Simulation summary

ωB97M-V//r2SCAN+rVV10 gives the reaction OH* + nPrCOOH → C4H7O2* + H2O (nPrCOOH = butanoic acid) on methylated a-SiO$_2$ (SiOCH model) with 2.8 Si-CH$_3$ and 1.4 OH per nm² (1.45 nm² cell) (remark: r2SCAN+rVV10 missed its lab check on barriers; one patch of a glass that a learned potential made; the slab may have a lower form) a reaction barrier from the adsorbed state of 0.90 eV and an apparent activation energy relative to the separated reactants of -0.07 eV.
HSE06-D3(BJ)//r2SCAN+rVV10 with a CCSD(T) cluster correction predicts that the reaction SiH4(g) + Cl* → H* + SiH3Cl(g) (exchange with a surface group; the two bonds swap partners) at a surface Si atom on Cl-covered Si(111) (1.15 nm² cell) (remark: not checked against measurements) has an energy barrier measured from the adsorbed state of 2.29 eV, a TS energy vs. separated reactants of 2.13 eV, an E$_a$,rev (from adsorbed products) of 2.43 eV and an energetic span δE, max(E$_j$ − E$_i$) with state j after state i, desorption included of 2.29 eV.